Computed values

compound & symmetry & theory & result \\
\hline
Mo$_{2}$InCsO$_{8}$ & P$\bar{3}$m1, no. 164 & HSE06 & formation energy -2.04 eV per atom \\
RuBi2 & Fm-3m & HSE06 & density of states within about 0.2 eV of the Fermi level 0.551 states/eV per atom; mean Fermi velocity 7.079 10⁵ m/s; energy relative to the C2/m structure 65.77 meV/atom \\
HgMgS$_{2}$ & P2$_{1}$/m, no. 11 & r2SCAN+rVV10 & electron effective mass 0.23 electron masses \\
AlIn$_{4}$N$_{3}$As$_{2}$ & Cm, no. 8 & PET-OMAD-S (machine-learned potential) & elastic Debye temperature 306.4 K \\